Computed values

Rb2Pt3S4 (Fmmm, #69) was studied in r²SCAN+D3(BJ), where its calculated max. energy gap near EF equals 1.575 eV and its calculated occupied-unoccupied gap equals 1.575 eV.
Pb_{Ti} (site 1 of 6) in Ti6V2CN3 (Cm, #8) (1 in every 18 substituted) was studied in HSE, where its D(E) averaged from about 0.4 eV below to about 0.4 eV above EF equals 0.428 states/eV per atom.
Nb2VW (110) (Fm-3m, #225) (9.0 Å slab) was studied in r²SCAN+SOC, where its surface energy γ equals 2.56 J/m2.
Within r²SCAN, a film, in (100) orientation, of Pd7Cu5 (~7 Å thick ({10-10} of the parent hexagonal lattice), outermost Cu replaced by Li) is found to have a D(E) averaged from about 0.2 eV below to about 0.2 eV above EF of 1.234 states/eV per atom.
Within HSE, P_{S} (site 1 of 2) in Sc2S3 (C2/c, #15) (1 in every 30 substituted) is found to have an a-axis length of 6.504 angstrom, a lattice constant b of 10.96 angstrom, a c of 6.358 angstrom, an average bond length at the dopant site (4 nearest neighbors) of 2.647 angstrom and a per-atom volume change ΔV/V0 of 0.302 %.
Within r²SCAN+SOC, HfTiRh2Si2 (Pmn2_1, #31) is found to have a calculated band gap of 0.00 eV.
Within r²SCAN+D3(BJ)-ATM+SOC, I_{Se} in In2GaTe2Se (C2, #5) (1 in every 5 substituted) (remark: doubtful: it includes the strain energy of another functional's geometry) is found to have a substitution energy of 0.18 eV.
The (110) surface of NbCo2Al3 (P4/mmm) (8.0 Å film) was studied in DFT-LDA, where its calculated band gap equals 0.00 eV.